Simulation summary

With GGA-PBEsol, we obtain for monoclinic HfZr2PdNiCuAl3 (Pm) a density of states within about 0.4 eV of the Fermi energy of 0.615 states/eV per atom and an E_mix (ref. Zr3PdNiCuAl3 and Hf3PdNiCuAl3, both P-6) of -0.586 meV per atom.
With GGA-PBEsol, we obtain for substitutional Si on the Ge site in hexagonal Ca2Cu3Ge (P63/mmc) (1 in 6) a density of states within about 0.4 eV of the Fermi energy of 0.405 states/eV per atom.